Calculated properties

PBEsol predicts that monoclinic CsRbMg₃SiAs₄ in P2, #3 (shear strain of +4.5% between the [010] and [100] directions) (remark: doubtful) has a low-frequency dielectric constant of 13.8.

HSE06 gives AlGaTe3 in Cc (+2% biaxial strain in the (100) plane) a d_max from Te to its first coordination shell of 2.697 Å.

HSE06 predicts that NaTlS2 in P-6m2 has a calculated energy band gap of 1.80 eV.

r2SCAN+SOC gives MoWAl in Fmm2 (on the lattice of TiWAl) a DOS near EF (about ±0.2 eV) of 0.713 states/eV per atom.

r2SCAN+D3(BJ) gives monoclinic TaTi₃Si₂Ge₂ in Pm, #6 a calculated energy band gap of 0.00 eV.

SCAN0 gives rhombohedral CdInSbTe in R3m, #160 a calculated Eg^dir of 1.571 eV.

MACE-MPA-0 (machine-learned potential) predicts that tetragonal Na₂BaPtO₄ in I4̄m2, #119 has a volume of 16.2 Å^3/atom.

PBEsol gives monoclinic TlIn₄Br₃I₂ in C2/m, #12 a directional harmonic mean hole mass ⟨1/mh*⟩⁻¹ of 0.289 m0, a Voigt–Reuss–Hill shear modulus of 4.69 GPa, an E_Hill of 12.84 GPa, a Γ-point frequency of the computational cell's topmost phonon branch of 97.92 cm-1, an alloy formation enthalpy from the C2/m parent compounds Tl₅Br₃I₂ and In₅Br₃I₂ of 0.964 meV atom⁻¹ and a Poisson's ratio (Hill) of 0.369.

PBEsol predicts that HfTaN in Pmn21 has a bulk modulus B of 243 GPa.

AM05 predicts that Cd2Hg3STe4 in R3m has a calculated energy band gap of 0.00 eV.

HSEsol gives tetragonal Na₂CuAsS₄ in I4̄2m, #121 (at the lattice parameters of Na₂CuSbS₄) (remark: without LO-TO splitting) a highest optical phonon frequency at Γ of 394 cm-1.

r²SCAN predicts that tetragonal YRu₂Ga₂C in P4/mmm, #123 has a ρ × λ parallel to the c axis of 12.81 10⁻¹⁶ Ω m².

PET-OMat-S (machine-learned potential) predicts that CaScRh2 in P4/mmm (remark: without LO-TO splitting) has a highest optical phonon frequency at Γ of 259 cm-1.

HSE06 predicts that tetragonal ZrTiSi in P4/nmm, #129 has a calculated energy band gap of 0.00 eV.

r2SCAN+SOC predicts that rhombohedral InGa₃BAs₅ in R3m, #160 has a DOS near EF (about ±0.2 eV) of 0.019 states/eV per atom.

HSE06+D3(BJ) gives ZrTiSe6 in Pm an E_f of -1.11 eV atom⁻¹.

PET-OMAD-S+D3(BJ) (machine-learned potential) gives monoclinic Ag₂HfBr₄Cl₂ in C2/m, #12 a Voigt–Reuss–Hill shear modulus of 6.79 GPa, an E_Hill of 18.59 GPa, a Γ-point frequency of the computational cell's topmost phonon branch of 287.7 cm-1, an alloy formation enthalpy from the P3̄1m parent compounds Ag₂HfCl₆ and Ag₂HfBr₆ of -3.041 meV atom⁻¹ and a Poisson's ratio (Hill) of 0.368.

PET-OMat-S (machine-learned potential) gives trigonal InGa₃Al₂Sb₆ in P3m1, #156 an elastic stiffness constant C44 of 21.19 GPa, a Poisson's ratio (Hill) of 0.257, a Vickers hardness (empirical model) of 3.700 GPa, a vL (polycrystal) of 3.902 km s⁻¹, a speed of sound (shear waves, polycrystal) of 2.232 km s⁻¹ and a Debye temperature (elastic) of 234.6 K.

SOGGA11 predicts that ZnHOF in R3m (started as R3m) has a calculated Eg^dir of 3.715 eV.

PBEsol predicts that rhombohedral CdIn₂SiO₆ in R3, #146 has a calculated Eg^dir of 1.606 eV.

r2SCAN+D4 gives rhombohedral MgAsO₃ in R3̄, #148 a minimum optical phonon frequency ω_min at the Γ point (imaginary modes negative) of -76.52 cm-1, an average high-frequency dielectric constant of 4.973, an isotropically averaged refractive index n(λ → ∞) of 2.230 and an extraordinary minus ordinary refractive index of -0.072.

r²SCAN gives trigonal Ag₂In₂Sb in P3̄m1, #164 a minimum optical phonon frequency ω_min at the Γ point (imaginary modes negative) of 53.38 cm-1.

r2SCAN+D3(BJ) gives trigonal V₂MoS₅Te in P3m1, #156 a DOS near EF (about ±0.2 eV) of 0.254 states/eV per atom, a spin polarisation in the vicinity of the Fermi level of -68.04 % and a largest atomic spin magnetic moment of 0.975 μB.

rVV10 gives monoclinic Bi₃SbS₃Te₃ in Pm, #6 an electron band mass of 0.22 m0.